Calculations on Hf4TaN4 in No. 87 with GGA-PBEsol yield a heat of formation of -1.6 eV per atom.

Calculations on Zr3Hf3Ge2P in No. 189 with LAK (remark: doubtful: it includes the strain energy of another functional's geometry) yield a heat of formation of -0.9 eV per atom.

With SCAN+rVV10, we obtain for beta-tungstic oxide in No. 60 (remark: doubtful: it includes the strain energy of another functional's geometry) a heat of formation of -2.3 eV per atom. In the lab, WO3 (yellow, P21/c) shows a formation enthalpy of -840 kJ/mol (298 K).

With LDA, we obtain for MgPd8 in I4/mmm (remark: doubtful: it includes the strain energy of another functional's geometry) a heat of formation of -0.2 eV per atom.

Calculations on YSc3Ge8 in No. 21 with MACE-MPA-0 (machine-learned potential) yield a heat of formation of -0.4 eV per atom.

With GGA-PBEsol, we obtain for Bi2InO4F in No. 12 a heat of formation of -1.6 eV per atom.

Calculations on V4NiGa in No. 65 with LDA (remark: doubtful: it includes the strain energy of another functional's geometry) yield a heat of formation of -0.2 eV per atom.

With GGA-PBEsol, we obtain for CaAuCuGe2 in No. 119 a heat of formation of -0.4 eV per atom.

Calculations on Hf4Nb2Al3C3 in No. 15 with PET-OMAD-S (machine-learned potential) yield a heat of formation of -0.7 eV per atom.

With HSE, we obtain for SrLaTeSe in R3m (remark: doubtful: it includes the strain energy of another functional's geometry) a heat of formation of -2.0 eV per atom.

With GGA-PBEsol, we obtain for TiAl2Cu2 in No. 166 a heat of formation of -0.2 eV per atom.

Calculations on Ti2Fe3As2 in R3m with vdW-DF2 yield a heat of formation of -0.3 eV per atom.

With PBEsol+D3(BJ), we obtain for ordered Sn2.5Si0.5N4 in No. 6 a heat of formation of -0.1 eV per atom.

Calculations on Co2Ga3Sn in No. 42 with BEEF-vdW yield a heat of formation of -0.1 eV per atom.

With r²SCAN, we obtain for Pt2CoPdNi12 in No. 42 a heat of formation of 0.0 eV per atom.

With BEEF-vdW, we obtain for LaSc5Zn4 in P4/mmm (remark: doubtful: it includes the strain energy of another functional's geometry) a heat of formation of -0.3 eV per atom.

With GGA-PBEsol, we obtain for CoNiCuAl in No. 216 a heat of formation of -0.3 eV per atom.

Calculations on Mg4PtPdGe2 in No. 187 with MS-B86bl (remark: doubtful: it includes the strain energy of another functional's geometry) yield a heat of formation of -0.6 eV per atom.

With r²SCAN+D3(BJ), we obtain for Y3Zn2Si4 in No. 12 a heat of formation of -0.8 eV per atom.

With HSE, we obtain for ordered W0.5Mo0.5Al in No. 99 (remark: doubtful: it includes the strain energy of another functional's geometry) a heat of formation of -0.2 eV per atom.

Calculations on VMo2O8 in P-3m1 with r²SCAN (remark: doubtful: it includes the strain energy of another functional's geometry) yield a heat of formation of -2.2 eV per atom.

Calculations on CsRb2CrF6 in No. 225 with GGA-PBEsol yield a heat of formation of -2.7 eV per atom.

Calculations on Zn2OS in I-42d with rMS-RPBEl (remark: doubtful: it includes the strain energy of another functional's geometry) yield a heat of formation of -0.9 eV per atom.

With PET-MAD-S 1.6 (machine-learned potential), we obtain for Y3MoC3 in No. 63 a heat of formation of -0.5 eV per atom.

With GGA-PBEsol, we obtain for Rh2Ag2Cu10TaAl in No. 42 a heat of formation of 0.1 eV per atom.

With BEEF-vdW, we obtain for Sc6As2S in No. 12 (remark: doubtful: it includes the strain energy of another functional's geometry) a heat of formation of -1.1 eV per atom.

Calculations on CsLaPbF6 in No. 150 with GGA-PBEsol yield a heat of formation of -3.2 eV per atom.

With r²SCAN+rVV10+SOC, we obtain for Zr2In in No. 194 a heat of formation of -0.4 eV per atom.

With r²SCAN+SOC, we obtain for AgCuSb in No. 129 a heat of formation of 0.1 eV per atom.

With SevenNet-0 (machine-learned potential), we obtain for Fe4CoAl2 in R-3m a heat of formation of -0.3 eV per atom.

With WC, we obtain for La4PdNi in No. 124 (remark: doubtful: it includes the strain energy of another functional's geometry) a heat of formation of -0.3 eV per atom.

Calculations on trinickel boride in No. 121 with PET-OMat-S (machine-learned potential) yield a heat of formation of -0.2 eV per atom. When Ni3B (orthorhombic, Pnma) is measured, the formation enthalpy is -88.9 kJ/mol (298 K).